Computed values

With DFT-PBEsol, we obtain for BaLaCuS3 (P21/m) (remark: doubtful) a reciprocal of the direction-averaged inverse hole effective mass of 1.475 m₀.

With DFT-PBEsol, we obtain for Pb2Cd2S3Se (R3m) a reciprocal of the direction-averaged inverse hole effective mass of 0.460 m₀.

Calculations on Sc2SeSF2 (P4mm) (1 + 1 superlattice) with DFT-r2SCAN yield a reciprocal of the direction-averaged inverse hole effective mass of 0.514 m₀.

With DFT-HSE06, we obtain for ordered Ba0.5Ca0.5O2 (Cmmm) (1 + 1 superlattice) (remark: doubtful: two programs disagree under PBEsol) a reciprocal of the direction-averaged inverse hole effective mass of 2.398 m₀.

Calculations on CeSnO4 (P4/nmm) (2 + 2 superlattice) with r2SCAN+D3(BJ)-ATM yield a reciprocal of the direction-averaged inverse hole effective mass of 1.343 m₀.

Calculations on YBiIn2O6 (P-6m2) (2 + 2 superlattice) with DFT (LDA) yield a reciprocal of the direction-averaged inverse hole effective mass of 1.716 m₀.

Calculations on Ba2Sr2SeSTe2 (Pm) (2 + 2 superlattice) with DFT-r2SCAN yield a reciprocal of the direction-averaged inverse hole effective mass of 0.504 m₀.

With DFT-HSE06, we obtain for ordered Sn0.5Si0.5O2 (I-4m2) a reciprocal of the direction-averaged inverse hole effective mass of 2.639 m₀.